Simulation summary

* Hf2ZrMoSe8 (No. 12): r²SCAN+rVV10 (remark: not the ground state) formation energy -1.25 eV per atom
* In3Al2AsSb4 (R3m): PET-MAD-S 1.6 (machine-learned potential) formation energy -0.27 eV per atom
* MgZn3F8 (Immm): DFT (r2SCAN) formation energy -2.90 eV per atom
* BaAlAuGa2 (No. 44): vdW-DF2 formation energy -0.56 eV per atom